Computed values

Task: estimate the DD-PBE0 on HSE06 geometries result for F substituting for O next to a La vacancy defect in hexagonal La2O3 (charge -3, spin 1/2, on the O site with 4 La at a mean 2.39 Å, about Cs symmetry, nucleus: La with 7 O at 2.35 to 2.80 Å, 3.76 Å from the atom with the most spin, mean of 2 alike) (remark: hardly checked against measurements for such a metal; the orbital term is left out, and may be large; the isotropic part lacks core polarization).
Answer: isotropic HFCC for lanthanum-139 -10.9 MHz and lanthanum-139 axial hyperfine parameter b (with A∥ = a + 2b) 3.60 MHz

Q: What does r2SCAN+rVV10 give for a neutral Sb atom on N's site in clean (10-10) surface of GaN (slab model with a 1.32 nm² lateral cell)?
A: The mean Sb–host bond length ⟨d⟩ at a site in the outermost atomic layer is 2.60 angstrom, the mean length of the Sb atom's bonds to the host in the fourth atomic layer is 2.55 angstrom and the average Sb–host bond length for Sb in the sixth atomic layer is 2.54 angstrom.